Calculated properties

| Crystal | Space group | System | Functional | Remark | Result |
|---|---|---|---|---|---|
| SnSSe | C2/m, #12 | +1% uniaxial deformation along [010], cell otherwise fixed | PBE+D3(BJ) | doubtful | hole eff. mass (directional harmonic avg.) 0.756 m_0 |
| PbSi2C3 | P63mc | +3% biaxial strain in the (11-20) plane, other dimensions held | PBEsol | doubtful: the gap is so narrow that the bands may be inverted | hole eff. mass (directional harmonic avg.) 0.389 m_0 |
| Al4P3As | Cm | -3.6% uniaxial strain along [010] | revPBE | - | hole eff. mass (directional harmonic avg.) 0.329 m_0 |
| Ga3InSe2S2 | P3m1, #156 | - | PBE+D3(BJ) | - | hole eff. mass (directional harmonic avg.) 0.276 m_0 |
| InGaScAlO6 | R3 | +3% uniaxial strain along [0001] | PBE | doubtful | hole eff. mass (directional harmonic avg.) 1.834 m_0 |
| K2CdF2Cl2 | I4/mmm | - | PBEsol | - | hole eff. mass (directional harmonic avg.) 0.704 m_0 |
| Sr6SiGeO2 | Pmma, #51 | - | PBE | doubtful: the gap is so narrow that the bands may be inverted | hole eff. mass (directional harmonic avg.) 0.096 m_0 |
| CaSi6N8 | Imm2, #44 | - | PBEsol+D3(BJ) | doubtful | hole eff. mass (directional harmonic avg.) 1.481 m_0 |
| SnSi5C6 | Cm, #8 | - | PBE | - | hole eff. mass (directional harmonic avg.) 0.706 m_0 |
| LiHNb2O6 | R3, #146 | - | PBE | - | hole eff. mass (directional harmonic avg.) 1.811 m_0 |
| BiHfBaNaO6 | F-43m, #216 | -2.25% uniaxial deformation along [110], cell otherwise fixed | PBE | doubtful | hole eff. mass (directional harmonic avg.) 1.526 m_0 |
| pyrophanite (manganese titanate) | R-3, #148 | - | LAK | doubtful | hole eff. mass (directional harmonic avg.) 3.305 m_0 |
| GeSiO4 | C2221, #20 | - | PBE | - | hole eff. mass (directional harmonic avg.) 2.671 m_0 |
| Sn2AlTaO6 | P4/mmm | - | mBJ | - | hole eff. mass (directional harmonic avg.) 0.489 m_0 |
| cesium iodide | Fm-3m, #225 | - | r²SCAN | - | hole eff. mass (directional harmonic avg.) 1.353 m_0 |
| tetragonal LaOCl | P4/nmm | +4.5% biaxial strain in the (100) plane, other dimensions held | PBEsol+D3(BJ) | doubtful | hole eff. mass (directional harmonic avg.) 1.037 m_0 |
| SnGeSe4 | - | sheet, strained -2.4% along both in-plane axes | SCAN | doubtful: the gap is so narrow that the bands may be inverted | hole eff. mass (directional harmonic avg.) 0.320 m_0 |
| Al8P3As5 | Amm2 | - | LDA | - | hole eff. mass (directional harmonic avg.) 0.296 m_0 |
| SnSi3O8 | P-4m2, #115 | - | r²SCAN | doubtful | hole eff. mass (directional harmonic avg.) 2.341 m_0 |
| AlGa3N4 | Pm, #6 | +2.4% uniaxial deformation along [010], cell otherwise fixed | PBEsol | - | hole eff. mass (directional harmonic avg.) 0.591 m_0; total energy per atom referenced to zero strain 6.687 meV per atom; uniaxial stress (tension positive) 8.052 GPa |
| TiMgGeO5 | Amm2, #38 | (010) biaxial strain, ε∥ = +2.4%, ε⊥ = 0 | PBEsol | doubtful | hole eff. mass (directional harmonic avg.) 2.297 m_0 |
| scandium tantalate | I-4m2, #119 | +3% uniaxial deformation along [100], cell otherwise fixed | PBEsol | - | hole eff. mass (directional harmonic avg.) 2.016 m_0; total energy per atom referenced to zero strain 13.05 meV per atom; uniaxial stress (tension positive) 10.57 GPa |
| GaAl7P8 | Pm | -1% uniaxial strain along [010] | r²SCAN | - | hole eff. mass (directional harmonic avg.) 0.452 m_0; total energy per atom referenced to zero strain 0.903 meV per atom; uniaxial stress (tension positive) -1.415 GPa |
| ScGeBiSe4 | - | sheet | r²SCAN | - | hole eff. mass (directional harmonic avg.) 0.443 m_0 |
| Mg4SnZnO6 | P2/m | at 6 GPa | PBEsol | - | hole eff. mass (directional harmonic avg.) 1.510 m_0 |
| zinc-blende AlP | F-43m | +2.4% uniaxial strain along [110] | PBE | - | hole eff. mass (directional harmonic avg.) 0.344 m_0; total energy per atom referenced to zero strain 4.491 meV per atom; uniaxial stress (tension positive) 2.853 GPa |
| Ga2TeSe | P-6m2 | -3% uniaxial strain along [1-100] | revPBE+D3(BJ) | - | hole eff. mass (directional harmonic avg.) 0.126 m_0; total energy per atom referenced to zero strain 5.943 meV per atom; uniaxial stress (tension positive) -2.308 GPa |
| GeSi2N4 | Pm | -2% uniaxial strain along [001] | PBE | - | hole eff. mass (directional harmonic avg.) 1.134 m_0; total energy per atom referenced to zero strain 3.758 meV per atom; uniaxial stress (tension positive) -5.113 GPa |
| NbNaO2S | P4/mmm, #123 | - | SCAN | doubtful | hole eff. mass (directional harmonic avg.) 0.481 m_0 |
| PtTiRb4Br12 | P-3m1, #164 | (0001) biaxial strain, ε∥ = +1.6%, ε⊥ = 0 | PBEsol | doubtful | hole eff. mass (directional harmonic avg.) 1.369 m_0 |
| GeSi3 | P3m1, #156 | biaxially strained by +1.2% in the (0001) plane | PBE | - | hole eff. mass (directional harmonic avg.) 0.183 m_0; total energy per atom referenced to zero strain 3.848 meV per atom; average in-plane normal stress (+ tensile, − compressive) 2.369 GPa |
| BiLiTl2Cl6 | P4/mmm, #123 | - | r²SCAN | - | hole eff. mass (directional harmonic avg.) 0.211 m_0 |